First-principles data

| compound | symmetry | case | theory | result |
|---|---|---|---|---|
| Al1 La3 O1 | Cmcm | - | AM05 | DOS within ~0.4 eV of EF 0.906 states/eV per atom |
| (110)-oriented Hf1 Ir1 Mn1 Rh1 surface | F-43m | d_slab = 6.6 Å | HISS | work function φ 4.3 eV |